DFT results

With PBEsol, we obtain for wurtzite ZnS [#186] (under biaxial strain of +3% in the (0001) plane) a lattice strain perpendicular to the (0001) planes of -1.810 %.
Calculations on anti-NiAs-type NbN (under biaxial strain of -1.2% in the (0001) plane) with PBEsol yield a lattice strain perpendicular to the (0001) planes of 0.658 %.
Calculations on GaBP2 [R3m] (+3% biaxial strain in the (0001) plane) with PBE+D3(BJ) yield a lattice strain perpendicular to the (0001) planes of -0.953 %.
With PBEsol, we obtain for alpha-B6O (under biaxial strain of -2% in the (0001) plane) a lattice strain perpendicular to the (0001) planes of 0.498 %.